- zinc blende CdS, strontium substitutional on cadmium: DD-RSH-CAM shortest Sr–S separation, defect charge +2 2.76 angstrom, displacement of Sr from the lattice site in charge state +2 1.48 angstrom, shortest Sr–S separation, defect charge 0 2.75 angstrom, displacement of Sr from the lattice site in charge state 0 0.07 angstrom